Computed values

With PET-OMat-S (machine-learned potential), we obtain for Cd$_{2}$Zn$_{8}$S$_{8}$TeSe (space group Pm) (-0.75% [100] uniaxial strain) a volume of 23 Å³ per atom.
With SevenNet-l3i5 (machine-learned potential), we obtain for AuAg$_{3}$In (space group R3m) (-0.75% equibiaxial strain in (0001)) an energy relative to the unstrained cell of 0.566 meV/atom and a mean in-plane stress, positive in tension of -0.630 GPa.
With rSCAN, we obtain for Ge$_{2}$As$_{2}$Te$_{5}$ (space group P$\bar{3}$m1) (-1.6% equibiaxial strain in (0001)) (remark: doubtful: the gap is so narrow that the bands may be inverted) a hole mass (harmonic mean over directions) of 0.083 m_e.
Calculations on Pb$_{2}$NbTiO$_{6}$ (space group Pmm2) with GGA-PBE yield a density of states within about 0.2 eV of the Fermi level of 0.263 states/eV per atom.